DFT results

Within ωB97M-V//ωB97X-D3(BJ), the dissociation of CF3CH2CHF2 into CF3CH2CHF and F in the gas phase (parent molecule: 1,1,1,3,3-pentafluoropropane) (remark: not checked against measurements) is found to have a 0 K bond dissociation energy of 5.11 eV.
the gas-phase dissociation Hf(SMe)4 → Hf(SMe)3 + SMe was studied in B2GP-PLYP-D3(BJ)//ωB97X-D3(BJ) (remark: not checked against measurements), where its 0 K bond dissociation energy equals 4.14 eV.
Within r2SCAN-D4//ωB97X-D3(BJ), the gas-phase dissociation GaH2(NHtBu) → GaH2 + NHtBu (remark: not checked against measurements) is found to have a 0 K bond dissociation energy of 3.52 eV.
Within PBE0-D3(BJ)//ωB97X-D3(BJ), the gas-phase dissociation Sb(OMe)3 → Sb(OMe)2 + OCH3 (remark: not checked against measurements) is found to have a 0 K bond dissociation energy of 3.04 eV.
Within r2SCAN-D4//ωB97X-D3(BJ), the dissociation of LaCl2I into LaClI and Cl in the gas phase (remark: not checked against measurements) is found to have a 0 K bond dissociation energy of 5.25 eV.
the gas-phase dissociation GaCl3(CO) → GaCl3 + CO was studied in B2GP-PLYP-D3(BJ)//ωB97X-D3(BJ) (remark: not checked against measurements), where its 0 K bond dissociation energy equals 0.35 eV.
Within B2GP-PLYP-D3(BJ)//ωB97X-D3(BJ), the gas-phase dissociation AsH2(OSiMe3) → AsH2 + OSiMe3 (remark: not checked against measurements) is found to have a 0 K bond dissociation energy of 3.50 eV.
Within r2SCAN-D4//ωB97X-D3(BJ), the gas-phase dissociation AlMe3(OMe2) → AlMe2(OMe2) + CH3 (remark: not checked against measurements) is found to have a 0 K bond dissociation energy of 3.39 eV.
Within PBE0-D3(BJ)//ωB97X-D3(BJ), the dissociation of ICl3 into ICl2 and Cl in the gas phase (remark: not checked against measurements) is found to have a 0 K bond dissociation energy of 1.61 eV.
the gas-phase dissociation HfCpH → HfH + Cp was studied in ωB97M-V//ωB97X-D3(BJ) (remark: not checked against measurements; a ground state's spin is unsure; spin-contaminated; a structure keeps a stray imaginary mode), where its 0 K bond dissociation energy equals 4.54 eV.
Within r2SCAN-D4//ωB97X-D3(BJ), the gas-phase dissociation SiCl3(OSiMe3) → SiCl3 + OSiMe3 (remark: not checked against measurements) is found to have a 0 K bond dissociation energy of 5.54 eV.
Within r2SCAN-D4//ωB97X-D3(BJ), the dissociation of gaseous SnCl(OH)2 into SnCl(OH) and OH (remark: not checked against measurements) is found to have a 0 K bond dissociation energy of 1.88 eV.